First-principles data

r²SCAN+U gives FeCaO2Cl [No. 12] a rms displacement at 298 K (Ca, a) of 0.109 Å, a rms displacement at 298 K (Ca, b) of 0.085 Å, a rms displacement at 298 K (Ca, c) of 0.092 Å, a rms displacement at 298 K (Fe, a) of 0.068 Å, a rms displacement at 298 K (Fe, b) of 0.074 Å and a rms displacement at 298 K (Fe, c) of 0.092 Å.

r²SCAN+U gives ScNiZnO4 [No. 15] a vibrational free energy (50 K) of 67 meV/atom, a vibrational free energy (100 K) of 66 meV/atom, a vibrational free energy (200 K) of 59 meV/atom, a vibrational free energy (298 K) of 44 meV/atom, a vibrational free energy (600 K) of -36 meV/atom and a vibrational free energy (1000 K) of -199 meV/atom.